Q: What does HSE06 ΔSCF on r²SCAN+rVV10 geometries give for a C atom (in C10H24MoN3; bonded to 3 H and C; one of 6 alike) of the adsorbed product of the step O-H* + Mo(NtBu)2(NMe2)2 → O-Mo(NtBu)2(NMe2)* + HNMe2 on α-cristobalite SiO₂(101) slab with single (Q3) silanols at a coverage of 4.9 nm⁻² (adsorbed at a surface density of 0.61 × 10¹⁴ per cm²) (remark: not checked against measurements; the product may have lower forms)?
A: The core-level C 1s binding-energy shift (relative to C bonded to 3 H and C in gaseous Mo(NtBu)2(NMe2)2) is 0.07 eV.

Task: estimate the r²SCAN+rVV10 result for the reaction Si-H + H2O → Si-OH + H2 of one molecule with one Si-H bond in hydrogenated amorphous silicon nitride (SiN:H) with 20% H (modelled as Si44N62H26) (at one 1.47 Å bond picked as typical, with the attacked Si bonded to 1 H and 3 N, and the leaving H to 1 Si, at the transition state) (remark: the glass is a bond-switching model).
Answer: imaginary wavenumber ν̃‡ with the spectator glass atoms fixed 1187 cm^-1, interatomic distance from the attacked Si center to the leaving-group H 1.72 Å, Si···O separation of the attacked centre and the guest molecule's O 1.86 Å, r(O_mol···H_transferred) 1.22 Å and H···H separation (leaving atom to transferred atom) 0.99 Å

Task: estimate the HSE06 (partly with r²SCAN force constants) + T-matrix and Boltzmann transport result for interstitial H in beta-Si3N4 (P63/m) (charge +1, no free-carrier scattering, 1e20 defects/cm³, averaged over directions) (remark: the same calculation in r2SCAN missed its lab check on dopants that give free carriers; the defect's scattering is probably a little low; this method makes the pure crystal's conductivity far too high).
Answer: lattice thermal conductivity κL at 300 K with the defect modeled as a massless force-constant perturbation 176 W m-1 K-1

Q: What does RPBE//r²SCAN+rVV10 give for the etch step Cl2(g) → Cl (held as an anion, near the surface but with no covalent bond to it) + Cl (on 1 Se) (Cl2 breaking its Cl-Cl bond) on monolayer MoSe2 (1.51 nm² slab cell) (remark: not checked against measurements)?
A: The activation energy from the adsorbed state is 1.28 eV, the energy of the TS referenced to the separated reactants is 1.27 eV and the Ea,rev is 0.24 eV.